DD-PBE0 on HSE06 geometries gives Co replacing Si (Co_Si) in zinc blende Si0.5Ge0.5 (an ordered alloy, charge -2, spin 3/2, about Td symmetry, nucleus: Si with 4 Ge at 2.39 to 2.40 Å, 7.86 Å from the atom with the most spin, mean of 12 alike) a local spin population from Voronoi analysis of 0.007 electrons.